β-NaBH4 (P4_2/nmc) by r2SCAN+rVV10 → ΔEf -0.39 eV/atom; vs lab value: NaBH4 (Fm-3m): formation enthalpy -188.6 kJ/mol (298 K)
ZrMoN (P4/nmm) by DFT-r2SCAN → ΔEf -1.27 eV/atom
tetragonal spinel CuCr2O4 by r2SCAN+U+rVV10 → ΔEf -1.93 eV/atom; vs lab value: formation enthalpy -1293.3 kJ/mol (tetragonal, 298 K)
Ba4Ti11O26 (P1) by r2SCAN+U → ΔEf -3.35 eV/atom
Ca2PbSnTe4 (P4/mmm) by DFT-HSE06 → ΔEf -1.10 eV/atom
orthorhombic BaF2 (Pnma) by DFT-r2SCAN → ΔEf -4.16 eV/atom; vs lab value: BaF2 (Fm-3m): formation enthalpy -1207.1 kJ/mol, or -4.1703 eV/atom (298 K)
Fe9Pb2Ge7 (P6/mmm) by DFT-r2SCAN → ΔEf 0.10 eV/atom
MgCd2ZnTe4 (I-4) by HSE06+D3 → ΔEf -0.60 eV/atom